Within r²SCAN, Ag2InSe2S (010) (Cc, No. 9) (6.2 Å thick film) is found to have a work function Φ of 5.93 eV.

Within PBEsol, the (100) surface of TiMo2Ga2 (P4/mbm) (6.7 Å film) is found to have a work function Φ of 4.39 eV.

The (001) face of HfCo4Ge6 (hafnium cobalt germanide) (I-42m, No. 121) (4.3 Å thick film) was studied in PBEsol, where its work function Φ equals 4.97 eV.

The (100) face of YPt2Si (yttrium platinum silicide) (Pnma, No. 62) (3.6 Å thick film) was studied in PBEsol, where its work function Φ equals 4.11 eV.

The (110) face of Mg4La2AuAg intermetallic (Amm2, No. 38) (8.0 Å thick film) was studied in r²SCAN, where its work function Φ equals 3.47 eV.

Within PBEsol, the (11-20) face of Nb3VGa2C2 (niobium vanadium gallium carbide) (P3m1, No. 156) (7.7 Å thick film) is found to have a work function Φ of 3.66 eV.

Within SCAN+rVV10, the (11-20) face of AgSn2Sb (silver tin antimonide) (R-3m, No. 166) (6.3 Å thick film) (remark: doubtful: the cell's symmetry or starting geometry may have kept it from a lower structure) is found to have a work function Φ of 4.27 eV.

Within PBEsol, P substituting for S (next to 1 Hf and 2 V) in a sheet of Hf2VS4Te2 (1 in 12) is found to have a work function Φ of 5.23 eV.

Within HSE06, the (110) surface of Pt2PdCu3 (P4/mmm) (5.8 Å film) is found to have a work function Φ of 5.12 eV.

A (001) film of TaRh2 (about 12 Å thick, with Ir for the outermost Rh) was studied in mBEEF, where its work function Φ equals 4.24 eV.

The (311) face of TaW intermetallic (Fd-3m, No. 227) (5.8 Å thick film) was studied in r²SCAN, where its work function Φ equals 3.98 eV.

The (100) surface of Zr2Ge (I4/mmm) (3.9 Å film) was studied in r2SCAN+rVV10, where its work function Φ equals 3.69 eV.

Within HSE06, the (100) face of Ca2Pd2Bi intermetallic (C2/c, No. 15) (4.9 Å thick film) (remark: doubtful: this k-mesh is coarse for a metal) is found to have a work function Φ of 2.66 eV.

Within r²SCAN, the (111) face of La2NiGa6 intermetallic (Fm-3m, No. 225) (10.2 Å thick film) is found to have a work function Φ of 3.80 eV.

The (100) face of Ca2In3 intermetallic (Fdd2, No. 43) (10.8 Å thick film) was studied in PBEsol, where its work function Φ equals 3.38 eV.

Within r2SCAN+SOC, the (110) surface of ZnSnBi2 (I-42d) (9.1 Å film) is found to have a work function Φ of 4.20 eV.

A (10-10) slab of Ca3IrAl3Si2 (calcium iridium aluminum silicide) (ca. 12 Å thick, in the ordered crystal's own setting, outermost Ca sites occupied by Ba) was studied in PBEsol, where its work function Φ equals 2.21 eV.

Within r2SCAN+rVV10, the (110) face of Sc2RuNi intermetallic (Fm-3m, No. 225) (6.7 Å thick film) is found to have a work function Φ of 4.15 eV.

The (10-10) surface of NiCuSb2 (P-3m1) (7.0 Å film) was studied in r²SCAN, where its work function Φ equals 4.81 eV.

Within PBEsol, the (11-20) face of SrMg2Zn2In2 intermetallic (R-3m, No. 166) (11.5 Å thick film) is found to have a work function Φ of 3.73 eV.

Within HISS, the (010) surface of V2Ru2Ga (Cmcm) (10.6 Å film) is found to have a work function Φ of 5.15 eV.

Within vdW-DF-C09, the (101) face of Zr4CoGa intermetallic (P4/mcc, No. 124) (6.2 Å thick film) is found to have a work function Φ of 3.27 eV.

The (10-10) face of Sc6ZnTe2 (scandium zinc telluride) (P-62m, No. 189) (20.0 Å thick film) was studied in HISS, where its work function Φ equals 3.33 eV.

Within HSE06, a (10-11) slab of Pt2B (platinum boride) (film thickness ~10 Å) is found to have a work function Φ of 5.15 eV.

Within PBEsol, the (0001) surface of Ta2Mo5 (R-3m) (19.3 Å film) is found to have a work function Φ of 4.04 eV.

The (0001) surface of NbGe2 (P6422) (13.5 Å film) was studied in HSE12, where its work function Φ equals 4.34 eV.

Within PBEsol, a (10-10) slab of MgZrAl intermetallic (ca. 14 Å thick, in the ordered crystal's own setting, outermost Al sites occupied by In) is found to have a work function Φ of 3.98 eV.

Within r2SCAN+SOC, the (110) face of Ta3As (tantalum arsenide) (I-4, No. 82) (14.5 Å thick film) is found to have a work function Φ of 3.71 eV.

Within r²SCAN, the (10-10) face of ScTiIr intermetallic (P-62m, No. 189) (9.4 Å thick film) is found to have a work function Φ of 3.38 eV.

The (001) face of Co2PtNi2 intermetallic (C2/m, No. 12) (4.0 Å thick film) was studied in HSE06 (remark: doubtful: the run may have ended in a false, metastable or unconverged electronic or spin state), where its work function Φ equals 4.17 eV.

The (110) face of Co5GaAl4 intermetallic (P4/mmm, No. 123) (8.0 Å thick film) was studied in HSE06, where its work function Φ equals 4.71 eV.

The (100) surface of Sc2Co2Si (Immm) (5.6 Å film) was studied in HSE06, where its work function Φ equals 3.63 eV.